crystal  symmetry  theory  theoretical Eg [eV]
tetragonal KLiZnSe2  I-4m2  PBE0  3.52